Simulation summary

compound	space group	method	result
InPtCd	F-43m	r2SCAN	cell volume per atom 21.8 A^3/atom
BeHgZnTe3	Imm2	PET-OMAD-S (machine-learned potential)	lowest zone-centre optic mode frequency (negative when imaginary) 26.82 1/cm; mean phonon thermal conductivity κph at a temperature of 300 K 2.212 W/mK; isotropic average of the lattice thermal conductivity tensor at 300 K in the absence of isotopic disorder 2.252 W/mK